Computed values

ordered Hf$_{0.5}$Zr$_{0.5}$O$_{2}$ (space group Pc), W$_\text{Hf}$–La$_\text{Hf}$ center, polar orthorhombic phase, Hf and Zr in alternate (001) planes, charge -2, spin 3/2, about C1 symmetry, nucleus: O with 1 W at 2.08 Å, 2 Zr at 2.10 to 2.14 Å and 1 La at 2.29 Å, 2.08 Å from the atom with the most spin by r²SCAN on HSE06 geometries (remark: in a test radical the isotropic part was over 25% off the all-electron value) → ¹⁷O isotropic hyperfine coupling constant -1.66 MHz, anisotropic ¹⁷O hyperfine coupling constant b (A∥ = a + 2b) 1.34 MHz